Calculated properties

DFT (r2SCAN) run on VIr₆Rh [No. 123], vanadium-site W, substituted fraction x = 1/4 finished: a = 3.829 Å, c = 7.661 Å, average of the 12 shortest interatomic distances from the doping site = 2.704 Å, atomic volume change ΔΩ/Ω_0 = 0.643 %
DFT (r2SCAN) run on TiTa4W5 [P4/mmm], (110) surface, 6.8 Å film finished: surface energy γ = 3.0 J/m2
DFT (r2SCAN) run on Na₂TcI₆ [No. 148] (remark: doubtful: it includes the strain energy of another functional's geometry) finished: formation energy per atom = -0.8 eV per atom
HISS run on Mg₃TiNi₄(110) [No. 123], thickness t = 8.4 Å finished: electron work function = 3.9 eV
hybrid DFT (HSE06) run on Hf4BN3 [Pm-3m], neutral N interstitial, 32-atom cell, from the pure elements (remark: doubtful: it includes the strain energy of another functional's geometry) finished: formation enthalpy = 2.0 eV
GAM run on 2H-WSe₂, W-site Fe, substituted fraction x = 1/8 finished: net spin magnetic moment per cell = 2.001 Bohr magnetons, largest single-site spin moment (m_max) = 2.436 Bohr magnetons
r²SCAN+rVV10 run on TlSn₂Br₅ [No. 69], Sn-site In, substituted fraction x = 1/8 finished: net spin magnetic moment per cell = 1 Bohr magnetons, largest single-site spin moment (m_max) = 0.353 Bohr magnetons
AM05 run on Sc₈P₃S₄ [No. 12], P-site Se (site 2 of 2), substituted fraction x = 1/6 finished: average DOS within approximately ±0.4 eV of the Fermi level = 0.441 states/eV per atom